Computed values

Task: estimate the DFT-r2SCAN result for intermetallic Sc₆Ni₂Au (#71).
Answer: imaginary part of the dielectric constant due to interband transitions at 3 eV 11 and imaginary part of the dielectric constant due to interband transitions at 5 eV 5.5

Task: estimate the DFT-r2SCAN result for CsKH4 (P1).
Answer: conduction-band density-of-states effective mass 0.84 m0, effective DOS N_c (T = 300 K) 1.9e+19 cm^-3, splitting between the lowest and second-lowest conduction bands 0.90 eV, m_h 2.0 m0, DOS effective mass m*_DOS (holes) 3.3 m0 and effective density of states for holes at room temperature 1.5e+20 cm^-3

Q: What does DFT-r2SCAN give for ordered Ba₀.₈Ca₀.₂Zn (#123)?
A: The 11 component of the elastic stiffness tensor in Voigt notation is 40.8 GPa, the 12 component of the elastic stiffness tensor in Voigt notation is 16.2 GPa, the 13 component of the elastic stiffness tensor in Voigt notation is 15.0 GPa, the 33 component of the elastic stiffness tensor in Voigt notation is 46.8 GPa, the 44 component of the elastic stiffness tensor in Voigt notation is 15.5 GPa and the 66 component of the elastic stiffness tensor in Voigt notation is 21.4 GPa.

Task: estimate the DFT-r2SCAN result for intermetallic Mn₃Ni₄Zn (#166).
Answer: magnetization 1.76 T and spin polarization ratio at the Fermi level -10 %

Task: estimate the DFT-r2SCAN result for ZrCoPt2 (I4/mmm).
Answer: net spin moment 0.43 μ_B/atom

Q: What does DFT-r2SCAN give for intermetallic Y₇Ir₃ (#186)?
A: The imaginary part of the dielectric constant due to interband transitions at 0.5 eV is 87, the imaginary part of the dielectric constant due to interband transitions at 0.75 eV is 53, the imaginary part of the dielectric constant due to interband transitions at 1 eV is 35, the imaginary part of the dielectric constant due to interband transitions at 1.25 eV is 30, the imaginary part of the dielectric constant due to interband transitions at 1.5 eV is 22 and the imaginary part of the dielectric constant due to interband transitions at 2 eV is 16.

Task: estimate the DFT-r2SCAN result for intermetallic CaW₂Al₄ (#139).
Answer: CIE L* 73, colour parameter a* -1, b* 3 and CIELAB chroma 3

Task: estimate the DFT-r2SCAN result for the scandium zirconium indium boride ScZr₂InB (#123).
Answer: spectral reflectance R(λ) at 450 nm 56 %, spectral reflectance R(λ) at 550 nm 51 %, spectral reflectance R(λ) at 633 nm 49 % and spectral reflectance R(λ) at 650 nm 50 %

Q: What does DFT-r2SCAN give for SmFeSi (P4/nmm) (remark: metallic, and in good metals electrons carry most of the heat)?
A: The Pugh's ratio B/G is 1.94, the speed of longitudinal sound waves is 4.60 km s⁻¹, the shear wave velocity is 2.55 km s⁻¹, the average speed of sound is 2.84 km s⁻¹, the Debye temperature θ_D is 316 K and the minimum phonon thermal conductivity is 0.76 W/m·K.

Task: estimate the r²SCAN+rVV10 shifted to the HSE06 gap result for the potassium bismuth plutonium sulfide K₃Bi₃PuS₈ (#166).
Answer: computed excess of the optical onset over the energy gap 0.04 eV, threshold energy for direct absorption of 10 per micrometer 3.68 eV, direct absorption coefficient at 589 nm 0.50 per μm and ideal PCE at 0.5 μm absorber thickness (direct transitions only) 15.6 %

Task: estimate the DFT-r2SCAN result for intermetallic Sc₅ZrRu₆ (#71).
Answer: spectral reflectance R(λ) at 450 nm 40 %, spectral reflectance R(λ) at 550 nm 44 %, spectral reflectance R(λ) at 633 nm 38 % and spectral reflectance R(λ) at 650 nm 36 %

Task: estimate the DFT-r2SCAN result for intermetallic Sc₅Mg₂Pd₂Ga (#127).
Answer: size of the Pd NMR quadrupolar coupling C_Q 141 MHz, position of the highest-frequency peak in the palladium NQR spectrum 42.3 MHz, principal component of the electric field gradient at the gallium site 3.94 ×10²¹ V/m², Ga quadrupolar asymmetry parameter η_Q 0.00, size of the Ga NMR quadrupolar coupling C_Q 16.3 MHz and position of the highest-frequency peak in the gallium NQR spectrum 8.14 MHz

Task: estimate the r²SCAN+rVV10 result for Ag₂SbBr₆ (#58).
Answer: ħω_p (intraband, unscreened) 1.09 eV, smallest principal Drude plasma energy ħω_p 0.89 eV, lowest plasmon frequency 16.46 eV, total solar absorptance of an opaque surface 81 %, light transmittance τ_v of a 10 nm layer 82 % and width of the hyperbolic frequency range 0.02 eV

Q: What does DFT-r2SCAN give for YHPo (#187)?
A: The 4d orbital population per Y atom (occupied states) is 2.0, the mean energy of the filled yttrium 4d states measured from the valence band edge is -2.50 eV, the 1s orbital population per H atom (occupied states) is 1.2, the mean energy of the filled hydrogen 1s states measured from the valence band edge is -3.53 eV, the 6p orbital population per Po atom (occupied states) is 4.4 and the mean energy of the filled polonium 6p states measured from the valence band edge is -2.23 eV.

Q: What does r²SCAN+rVV10 give for the cesium thallium magnesium bromide Cs₃Tl₂MgBr₉ (#164)?
A: The principal component of the electric field gradient at the thallium site is 1.61 ×10²¹ V/m², the Tl quadrupolar asymmetry parameter η_Q is 0.00, the principal component of the electric field gradient at the magnesium site is 0.06 ×10²¹ V/m², the Mg quadrupolar asymmetry parameter η_Q is 0.00, the size of the Mg NMR quadrupolar coupling C_Q is 0.308 MHz and the position of the highest-frequency peak in the magnesium NQR spectrum is 0.092 MHz.

Task: estimate the r²SCAN+rVV10 result for the francium platinum phosphide FrPtP (#14).
Answer: resistivity × MFP, worst axis 469 ×10⁻¹⁶ Ω m²